* SnGeSi4N8 (space group Pm), neutral N vacancy (site 7 of 8), 28-atom cell: r²SCAN net spin moment of the cell 0.999 μB, largest spin moment on one atom 0.194 μB
* Hf3ZrRh2 (space group No. 99), point defect Ta_Hf (next to 5 Hf, 4 Rh and 4 Zr), 1-in-12 replacement: HSE density of states within about 0.4 eV of the Fermi level 0.524 states/eV per atom
* Sc3PdAg2 (space group P4/mmm): optB88-vdW density of states within about 0.4 eV of the Fermi level 0.936 states/eV per atom
* Co7Cu3 (space group No. 38): r²SCAN net moment 1.26 μB/atom
* Sc2VNi9 (space group P4/mmm), Nb substituting for V, 1 in 4: DFT-LDA (remark: doubtful: it includes the strain energy of another functional's geometry) substitution energy -0.24 eV
* Ta2W3Mo2 (space group No. 12): HSE density of states within about 0.4 eV of the Fermi level 0.430 states/eV per atom
* Ga3Al2N2As3(11-20) surface (space group No. 160), d_slab = 7.3 Å: HSE03 calculated smallest direct gap 1.718 eV
* Zr6RuIn (space group No. 148), neutral point defect Va_In, 32-atom host supercell: HISS density of states within about 0.4 eV of the Fermi level 0.698 states/eV per atom